Sc$_4$CuAgGa$_6$ (space group #42) was studied in BEEF-vdW, where its formation enthalpy equals -0.49 eV/atom.
Within BLYP, Ca$_4$PTe$_2$Cl (space group #139) (remark: doubtful: it includes the strain energy of another functional's geometry) is found to have a formation enthalpy of -1.75 eV/atom.
Within r2SCAN meta-GGA, Rb2CaCdF6 (space group Fm-3m) is found to have a formation enthalpy of -3.22 eV/atom.
Within rev-vdW-DF2, CaScPt$_2$Al (space group #119) (remark: doubtful: it includes the strain energy of another functional's geometry) is found to have a formation enthalpy of -1.04 eV/atom.
Mn$_4$Rh$_4$Bi$_3$Sb (space group #215) was studied in mBEEF (remark: doubtful: it includes the strain energy of another functional's geometry), where its formation enthalpy equals -0.31 eV/atom.
Zr$_2$Ni$_4$ZnAl (space group #164) was studied in AM05, where its formation enthalpy equals -0.53 eV/atom.
HfV$_5$Sn$_2$ (space group #115) was studied in DFT (PBEsol), where its formation enthalpy equals -0.07 eV/atom.
monoclinic ZrO2 (space group P21/c) was studied in DFT-LDA (remark: doubtful: it includes the strain energy of another functional's geometry), where its formation enthalpy equals -3.89 eV/atom. When it is measured, the formation enthalpy is -1101 kJ/mol (monoclinic).
BaPdBiO$_6$ (space group #149) was studied in TM, where its formation enthalpy equals -1.18 eV/atom.
La2Co2SnSi (space group P4mm) was studied in DFT (PBEsol) (remark: doubtful: it relaxed to a cell whose proportions differ from the given one's by over 8%), where its formation enthalpy equals -0.56 eV/atom.
TaRuNiAl (space group #216) was studied in r2SCAN+rVV10, where its formation enthalpy equals -0.51 eV/atom.
RuCoNiAl$_3$ (space group #156) was studied in optPBE-vdW, where its formation enthalpy equals -0.65 eV/atom.